DFT results

## TiMo in Cmmm, orthorhombic, uniaxial [010] strain of +1%
DFT-LDA results
theoretical Eg: 0.00 eV

## AlBN2 in R3m, rhombohedral
HSE results
theoretical Eg: 4.39 eV

## Sr2Ti2Ir4Ga in C2/m, monoclinic
optB88-vdW results
theoretical Eg: 0.00 eV

## YGaInN3 in Cm, monoclinic
GW (G0W0 from PBE) results
theoretical Eg: 2.59 eV

## MgIr6Ga6 in P6/mmm, hexagonal, at a pressure of 16 GPa
SCAN results
theoretical Eg: 0.00 eV

## AgGaOS in Pmm2, -3.6% biaxial strain in the (010) plane, other dimensions held
PW91 results
theoretical Eg: 0.00 eV

## Al3AsSb2 in P3m1
r²SCAN results
theoretical Eg: 0.74 eV

## BaSrHfTiO6 in F-43m, cubic, at a pressure of 5 GPa
optB88-vdW results
theoretical Eg: 2.51 eV

## zinc-blende SiGe in F-43m
HSE results
theoretical Eg: 1.14 eV
measured: Si0.5Ge0.5 (alloy, amorphous): optical gap = 1.45 eV (film, hydrogenated a-Si,Ge:H, about 50 at.% Ge, glow discharge, Tauc plot)

## Hf2SnO6 in Immm
GGA-PBE results
theoretical Eg: 1.95 eV

## PbO, sheet, +1.2% uniaxial strain in its plane, at right angles to a shortest lattice vector
HSE03 results
theoretical Eg: 3.52 eV

## NaYO2 in R-3m
mBJ results
theoretical Eg: 5.96 eV